{"compound": "VPd3", "space_group": "Pm-3m", "system": "+4.5% uniaxial strain along [001], other dimensions held", "method": "PET-OMat-S (machine-learned potential)", "energy relative to the unstrained cell [meV/atom]": 21.30, "uniaxial stress, positive in tension [GPa]": 9.920}
{"compound": "tetragonal SrTiO₃", "system": "+1.5% (110) biaxial strain, out-of-plane dimension fixed", "method": "SevenNet-l3i5+D3(BJ) (machine-learned potential)", "energy relative to the unstrained cell [meV/atom]": 6.824, "mean in-plane stress, positive in tension [GPa]": 5.847}
{"compound": "87R-SiC", "space_group": "R3m, No. 160", "system": "-1.5% [1-100] uniaxial strain", "method": "PBEsol", "energy relative to the unstrained cell [meV/atom]": 3.408, "uniaxial stress, positive in tension [GPa]": -7.055}
{"compound": "Al₅InP₂As₄", "space_group": "P3m1, No. 156", "system": "under uniaxial strain of +2% in the [1-100] direction, other dimensions fixed", "method": "PET-OMAD-S (machine-learned potential)", "energy relative to the unstrained cell [meV/atom]": 3.433, "uniaxial stress, positive in tension [GPa]": 2.377}
{"compound": "A15 V₃Ir", "system": "(110) in-plane biaxial strain of +1.2%", "method": "r2SCAN", "energy relative to the unstrained cell [meV/atom]": 5.268, "mean in-plane stress, positive in tension [GPa]": 5.304}
{"compound": "cubic TiS2", "space_group": "Fd-3m", "system": "-2.4% uniaxial strain along [001], other dimensions held", "method": "r2SCAN", "energy relative to the unstrained cell [meV/atom]": 3.697, "uniaxial stress, positive in tension [GPa]": -2.197}
{"compound": "Sn₄CGe₃", "space_group": "P3m1, No. 156", "system": "sheared by +1.8% between the [0001] and [1-100] axes", "method": "HISS", "energy relative to the unstrained cell [meV/atom]": 0.920, "shear stress [GPa]": 0.660}
{"compound": "Sn7Se5Te2", "space_group": "R-3m", "system": "+3.38% shear strain between [0001] and [1-100]", "method": "MACE-MPA-0 (machine-learned potential)", "energy relative to the unstrained cell [meV/atom]": 3.411, "shear stress [GPa]": 1.102}
{"compound": "bixbyite In₂O₃", "space_group": "Ia-3, No. 206", "system": "(111) in-plane biaxial strain of -1.5%", "method": "r2SCAN", "energy relative to the unstrained cell [meV/atom]": 5.201, "mean in-plane stress, positive in tension [GPa]": -4.039}
{"compound": "CuAuBi₂Te₆", "space_group": "Cm, No. 8", "system": "+1.6% [001] uniaxial strain", "method": "CHGNet 0.3.0 (machine-learned potential)", "remark": "doubtful: it relaxed to a cell whose proportions differ from the given one's by over 8%", "energy relative to the unstrained cell [meV/atom]": 0.238, "uniaxial stress, positive in tension [GPa]": 0.142}
{"compound": "NbAu", "space_group": "P4/mmm", "system": "+2% biaxial strain in the (001) plane", "method": "PET-OMat-S (machine-learned potential)", "energy relative to the unstrained cell [meV/atom]": 10.66, "mean in-plane stress, positive in tension [GPa]": 5.024}
{"compound": "MgSiO3 post-perovskite", "space_group": "Cmcm", "system": "+2.4% uniaxial strain along [100], other dimensions held", "method": "CHGNet 0.3.0 (machine-learned potential)", "energy relative to the unstrained cell [meV/atom]": 5.433, "uniaxial stress, positive in tension [GPa]": 9.035}